Simulation summary

clean (0001) facet of Ru, reaction Ru(tmm)(CO)3 → C7H5O3Ru* + H* (by C-H scission; Ru(tmm)(CO)3 = tricarbonyl(trimethylenemethane)ruthenium) at a full inhibitor layer of iodoethane (bound by EtI → C2H4* + I* + ½ H2; 2.5 per nm²), lateral cell area: 1.57 nm² | r²SCAN+rVV10 (remark: an unconfirmed saddle) | Bader charge of the reacting Ru atom at the transition state 0.11 e | Bader charge of the reacting C atom at the transition state -0.37 e | Bader charge of the reacting H atom at the transition state -0.02 e